Compound	Space group	Case	Theory	Remark	Result
SrZn2InGa	I4mm	-	r²SCAN+SOC	doubtful: it includes the strain energy of another functional's geometry	E_form -0.38 eV/atom
LaPdSi	P6_3/mmc	-	LDA	-	electronic DOS in a window of about ±0.2 eV centered on the Fermi energy 0.888 states/eV per atom
LiInP2O7	P21	Na substituting for Li, 1 in 6	r²SCAN+D4	doubtful: the cell isn't fully relaxed	theoretical widest band gap in the vicinity of the Fermi level 5.062 eV; theoretical occupied-unoccupied gap 5.062 eV
La3IrAu	Cmcm	neutral hydrogen interstitial, 30 atoms per supercell, pure elements as reference	PBEsol	-	E_f -0.73 eV
HfNb3CN2	Imm2	-	MACE-MPA-0 (machine-learned potential)	-	E_form -0.95 eV/atom
CaYCu2Ga4	Amm2	-	PBEsol	-	bulk modulus K 83 GPa
Au4Al3	I4/mmm	-	r2SCAN	-	E_form -0.36 eV/atom
Nb2CuAl3	P63/mmc	(10-10) surface, 13.3 Å film	HSE06	-	theoretical band gap 0.00 eV